Computed values

1. Li₃Ga₂ in R3̄m, rhombohedral: r²SCAN density of states within about 0.2 eV of the Fermi level 0.176 states/eV per atom, Drude plasma energy (mean over directions) 5.778 eV, Drude plasma energy (in the basal plane) 5.993 eV, Drude plasma energy (along c) 5.323 eV, resistivity times mean free path, ρλ (mean over directions) 15.34 10⁻¹⁶ Ω m², resistivity times mean free path, ρλ (in the basal plane) 14.22 10⁻¹⁶ Ω m²
2. CaCo2Ge2 in I4/mmm: LDA density of states within about 0.2 eV of the Fermi level 0.443 states/eV per atom